Calculated properties

Task: estimate the r²SCAN result for an O atom (bonded to 3 In; 3.55 Å from the defect) at an O vacancy holding two H (charge +2; as one H on metal and a hydroxyl; the missing O was bonded to 3 In and 1 Ga; nearest metals Ga at 1.8 Å, In at 2.2 Å, In at 2.5 Å, In at 2.8 Å and In at 3.6 Å) in non-crystalline In–Ga–Zn oxide with [In]:[Ga]:[Zn] = 10:1:1 (remark: not checked against measurements; a learned potential made the glass; includes a lasting rearrangement of the glass; without the cell's charged background, about 0.2 eV higher per unit of positive charge; with the core hole its sign may differ).
Answer: initial-state O 1s core-level binding energy shift relative to the O average in the defect-free film -0.10 eV and O 1s BE shift (initial state only, same atom, defective minus pristine) 0.12 eV

Q: What does r²SCAN give for an O atom (bonded to 1 In, 2 Ga and 1 Zn; 2.43 Å from the defect) at an O vacancy holding two H (charge 0; as two H on metals; the missing O was bonded to 1 In, 1 Ga and 1 Zn; nearest metals Ga at 1.7 Å, Zn at 2.1 Å, In at 2.3 Å, Ga at 3.3 Å and Ga at 3.7 Å) in non-crystalline In–Ga–Zn oxide with [In]:[Ga]:[Zn] = 1:4:1 (remark: not checked against measurements; a learned potential made the glass; with the core hole its sign may differ)?
A: The initial-state O 1s core-level binding energy shift relative to the O average in the defect-free film is 0.71 eV and the O 1s BE shift (initial state only, same atom, defective minus pristine) is 0.13 eV.

Task: estimate the r²SCAN result for an O atom (bonded to 3 In and 1 Ga; 3.14 Å from the defect) at two interstitial H from a split H2 (charge 0; as one H on metal and a hydroxyl; the metals nearest to either H are In at 1.8 Å, Ga at 2.6 Å, In at 2.7 Å, In at 2.7 Å and In at 2.8 Å) in amorphous indium-gallium oxide (2:1 In:Ga) (remark: not checked against measurements; a learned potential made the glass; with the core hole its sign may differ).
Answer: initial-state O 1s core-level binding energy shift relative to the O average in the defect-free film -0.14 eV and O 1s BE shift (initial state only, same atom, defective minus pristine) -0.09 eV

Task: estimate the r²SCAN result for an O atom (neighbours Ga at 1.81 Å (which has 4 O), Ga at 1.86 Å (4 O), In at 2.12 Å (6 O); 2.06 Å from the defect) at an O vacancy (charge +2; the missing O was bonded to 1 In and 2 Ga; nearest metals Ga at 2.3 Å, Ga at 2.4 Å, In at 2.6 Å, Zn at 2.8 Å and Ga at 3.1 Å) in amorphous In-Ga-Zn oxide (In:Ga:Zn = 2:3:1) (remark: not checked against measurements; a learned potential made the glass; includes a lasting rearrangement of the glass; without the cell's charged background, about 0.2 eV higher per unit of positive charge; with the core hole its sign may differ).
Answer: initial-state O 1s core-level binding energy shift relative to the O average in the defect-free film 0.45 eV and O 1s BE shift (initial state only, same atom, defective minus pristine) 0.72 eV

Task: estimate the r²SCAN result for an O atom (bonded to 3 Ga; 3.14 Å from the defect) at interstitial H (charge +1; as a hydroxyl; nearest metals Ga at 2.3 Å, Zn at 2.4 Å, Ga at 2.5 Å, Ga at 2.5 Å and Zn at 2.6 Å) in amorphous gallium-zinc oxide (2:1 Ga:Zn) (remark: not checked against measurements; a learned potential made the glass; without the cell's charged background, about 0.2 eV higher per unit of positive charge; with the core hole its sign may differ).
Answer: initial-state O 1s core-level binding energy shift relative to the O average in the defect-free film 0.44 eV and O 1s BE shift (initial state only, same atom, defective minus pristine) -0.04 eV

Task: estimate the r²SCAN result for an O atom (bonded to 4 Zn; 3.14 Å from the defect) at an O vacancy (charge 0; the missing O was bonded to 1 Ga and 2 Zn; nearest metals Ga at 1.5 Å, Zn at 1.5 Å, Zn at 1.8 Å, Ga at 3.1 Å and Zn at 3.2 Å) in amorphous gallium-zinc oxide (1:5 Ga:Zn) (remark: not checked against measurements; a learned potential made the glass; with the core hole its sign may differ).
Answer: initial-state O 1s core-level binding energy shift relative to the O average in the defect-free film 0.54 eV and O 1s BE shift (initial state only, same atom, defective minus pristine) -0.14 eV

Q: What does r²SCAN give for an O atom (bonded to 2 In, 1 Ga and 1 Zn; 3.98 Å from the defect) at interstitial H (charge -1; as a hydroxyl; nearest metals Zn at 2.2 Å, In at 2.4 Å, In at 2.6 Å, Zn at 2.7 Å and Zn at 2.8 Å) in amorphous In-Ga-Zn oxide (In:Ga:Zn = 2:1:3) (remark: not checked against measurements; a learned potential made the glass; it may ionize in a larger cell; metals trap two of the electrons, and in HSE06 such forms are almost never as stable as charge +1; without the cell's charged background, about 0.2 eV higher per unit of positive charge; with the core hole its sign may differ)?
A: The initial-state O 1s core-level binding energy shift relative to the O average in the defect-free film is -0.14 eV and the O 1s BE shift (initial state only, same atom, defective minus pristine) is -0.01 eV.

Task: estimate the r²SCAN result for an O atom (bonded to 1 In and 2 Ga; 3.01 Å from the defect) at interstitial H (charge -1; as H on metal; nearest metals In at 1.8 Å, In at 2.0 Å, Ga at 3.1 Å, Ga at 3.5 Å and Ga at 3.7 Å) in amorphous indium-gallium oxide (1:1 In:Ga) (remark: not checked against measurements; a learned potential made the glass; usually not the lowest form at this charge; without the cell's charged background, about 0.2 eV higher per unit of positive charge; with the core hole its sign may differ).
Answer: initial-state O 1s core-level binding energy shift relative to the O average in the defect-free film 0.17 eV and O 1s BE shift (initial state only, same atom, defective minus pristine) -0.13 eV

Q: What does r²SCAN give for an O atom (bonded to 2 Ga and 2 Zn; to 2 Ga and 1 Zn without the defect; 3.94 Å from the defect) at an O vacancy (charge +2; the missing O was bonded to 2 Ga and 1 Zn; nearest metals Zn at 2.0 Å, Ga at 2.2 Å, Ga at 2.9 Å, Zn at 3.3 Å and Ga at 3.5 Å) in amorphous gallium-zinc oxide (1:1 Ga:Zn) (remark: not checked against measurements; a learned potential made the glass; without the cell's charged background, about 0.2 eV higher per unit of positive charge; with the core hole its sign may differ)?
A: The initial-state O 1s core-level binding energy shift relative to the O average in the defect-free film is 0.10 eV and the O 1s BE shift (initial state only, same atom, defective minus pristine) is 0.10 eV.

Q: What does r²SCAN give for an O atom (bonded to 1 In, 1 Ga and 1 Zn; 2.65 Å from the defect) at interstitial H (charge +1; as a hydroxyl; nearest metals Ga at 2.5 Å, Zn at 2.6 Å, In at 3.0 Å, Zn at 3.0 Å and Zn at 3.1 Å) in amorphous In-Ga-Zn oxide (In:Ga:Zn = 1:3:6) (remark: not checked against measurements; a learned potential made the glass; without the cell's charged background, about 0.2 eV higher per unit of positive charge; with the core hole its sign may differ)?
A: The initial-state O 1s core-level binding energy shift relative to the O average in the defect-free film is -0.29 eV and the O 1s BE shift (initial state only, same atom, defective minus pristine) is 0.15 eV.

Q: What does r²SCAN give for an O atom (bonded to 2 In, 1 Ga and 1 Zn; to 2 In and 1 Ga without the defect; 3.84 Å from the defect) at interstitial H (charge +1; as a hydroxyl; nearest metals Zn at 2.4 Å, In at 2.5 Å, Zn at 2.5 Å, Ga at 2.6 Å and Zn at 2.7 Å) in amorphous In-Ga-Zn oxide (In:Ga:Zn = 3:2:1) (remark: not checked against measurements; a learned potential made the glass; without the cell's charged background, about 0.2 eV higher per unit of positive charge; with the core hole its sign may differ)?
A: The initial-state O 1s core-level binding energy shift relative to the O average in the defect-free film is 0.65 eV and the O 1s BE shift (initial state only, same atom, defective minus pristine) is 0.52 eV.

Q: What does r²SCAN give for an O atom (bonded to 4 In; 2.66 Å from the defect) at an O vacancy (charge 0; the missing O was bonded to 4 In; nearest metals In at 2.0 Å, In at 2.2 Å, In at 2.5 Å, In at 2.5 Å and In at 3.4 Å) in am-In2O3 (remark: not checked against measurements; a learned potential made the glass; it may ionize in a larger cell; with the core hole its sign may differ)?
A: The initial-state O 1s core-level binding energy shift relative to the O average in the defect-free film is 0.17 eV and the O 1s BE shift (initial state only, same atom, defective minus pristine) is 0.33 eV.

Q: What does r²SCAN give for an O atom (bonded to 1 In and 3 Zn; 2.61 Å from the defect) at interstitial H (charge -1; as H on metal; nearest metals Zn at 1.6 Å, Zn at 2.4 Å, Zn at 2.4 Å, Zn at 2.7 Å and Zn at 3.2 Å) in amorphous indium-zinc oxide (1:3 In:Zn) (remark: not checked against measurements; a learned potential made the glass; usually not the lowest form at this charge; includes a lasting rearrangement of the glass; without the cell's charged background, about 0.2 eV higher per unit of positive charge; with the core hole its sign may differ)?
A: The initial-state O 1s core-level binding energy shift relative to the O average in the defect-free film is -0.17 eV and the O 1s BE shift (initial state only, same atom, defective minus pristine) is -0.36 eV.

Q: What does r²SCAN give for an O atom (bonded to 3 Ga; 3.47 Å from the defect) at an O vacancy holding one H (charge +1; as H on metal; the missing O was bonded to 1 In and 3 Ga; nearest metals Ga at 1.9 Å, Ga at 1.9 Å, Ga at 2.4 Å, In at 2.7 Å and Ga at 3.2 Å) in amorphous indium-gallium oxide (1:2 In:Ga) (remark: not checked against measurements; a learned potential made the glass; without the cell's charged background, about 0.2 eV higher per unit of positive charge; with the core hole its sign may differ)?
A: The initial-state O 1s core-level binding energy shift relative to the O average in the defect-free film is 0.25 eV and the O 1s BE shift (initial state only, same atom, defective minus pristine) is 0.03 eV.

Q: What does r²SCAN give for an O atom (bonded to 1 In and 2 Ga; 3.19 Å from the defect) at an O vacancy (charge +2; the missing O was bonded to 1 In and 2 Ga; nearest metals In at 2.2 Å, Ga at 2.4 Å, Ga at 2.8 Å, Ga at 2.9 Å and Zn at 3.0 Å) in amorphous In-Ga-Zn oxide (In:Ga:Zn = 1:3:2) (remark: not checked against measurements; a learned potential made the glass; without the cell's charged background, about 0.2 eV higher per unit of positive charge; with the core hole its sign may differ)?
A: The initial-state O 1s core-level binding energy shift relative to the O average in the defect-free film is -0.24 eV and the O 1s BE shift (initial state only, same atom, defective minus pristine) is 0.05 eV.

Task: estimate the r²SCAN result for an O atom (bonded to 1 In and 2 Ga; 3.57 Å from the defect) at an O vacancy with one H 2.4 Å away (charge -1; as H on metal; the missing O was bonded to 1 In, 1 Ga and 2 Zn; the metals nearest to the vacant site are Zn at 1.5 Å, Zn at 1.6 Å, In at 2.0 Å, Ga at 3.0 Å and Ga at 3.6 Å) in non-crystalline In–Ga–Zn oxide with [In]:[Ga]:[Zn] = 1:1:2 (remark: not checked against measurements; a learned potential made the glass; it may ionize in a larger cell; metals trap two of the electrons, and in HSE06 such forms are almost never as stable as charge +1; includes a lasting rearrangement of the glass; without the cell's charged background, about 0.2 eV higher per unit of positive charge; with the core hole its sign may differ).
Answer: initial-state O 1s core-level binding energy shift relative to the O average in the defect-free film -0.18 eV and O 1s BE shift (initial state only, same atom, defective minus pristine) 0.23 eV